At the TASK level, a 2D sheet of Hf₅S₈Se₂ shows an E_vac − E_VBM of 6.60 eV.
According to DFT (LDA), Br replacing S (BrS) (site 3 of 3) in a sheet of N₂S₃Cl₂ (thiodithiazyl dichloride) (1 of 15 replaced) (remark: doubtful) has an E_vac − E_VBM of 5.82 eV.
At the HSEsol level, the (11-20) surface of SnGe₃S₂Se₂ [R3m] (slab thickness = 5.9 Å) shows an E_vac − E_VBM of 4.87 eV.
At the DFT-HSE06 level, the (010) surface of RbCaBrI₂ [P2₁/m] (slab thickness = 4.6 Å) shows an E_vac − E_VBM of 7.14 eV.